Calculated properties

formula  case  functional  remark  E_th (thermochemical, 0 K) [eV]
gas-phase dissociative ionization e⁻ + LaH(tBu)2 → LaH(tBu)⁺ (rearranged) + tBu + 2 e⁻  -  ωB97M-V//ωB97X-D3(BJ)  not checked against measurements  7.25
gas-phase dissociative electron attachment e⁻ + MoCl5(thf) → MoCl4(thf)⁻ + Cl  thf: tetrahydrofuran  ωB97M-V//ωB97X-D3(BJ)  not checked against measurements; far from the other functionals  -1.14
gas-phase dissociative ionization e⁻ + BCl2(NMe2) → BCl2 + NMe2⁺ (rearranged) + 2 e⁻  -  B2GP-PLYP-D3(BJ)//ωB97X-D3(BJ)  not checked against measurements  11.08
the gas-phase dissociative electron attachment e⁻ + MoF5(hmds) → MoF4(hmds) + F⁻  hmds: bis(trimethylsilyl)amido  r2SCAN-D4//ωB97X-D3(BJ)  not checked against measurements  0.52
gas-phase dissociative electron attachment e⁻ + BCl(NMe2)2 → BCl(NMe2)⁻ + NMe2  -  CCSD(T)//ωB97X-D3(BJ)  not checked against measurements  4.18
gas-phase dissociative ionization e⁻ + RhCp(CO)(thf) → Rh(CO)(thf)⁺ + Cp + 2 e⁻  thf: tetrahydrofuran  B2GP-PLYP-D3(BJ)//ωB97X-D3(BJ)  not checked against measurements; a ground state's spin is unsure  9.94
the gas-phase dissociative electron attachment e⁻ + Te(NH2)(NHtBu) → Te(NHtBu) + NH2⁻  -  r2SCAN-D4//ωB97X-D3(BJ)  not checked against measurements  1.52
gas-phase dissociative electron attachment e⁻ + SbH(NEtMe)2 → SbH(NEtMe)⁻ + NEtMe  -  CCSD(T)//ωB97X-D3(BJ)  not checked against measurements  1.04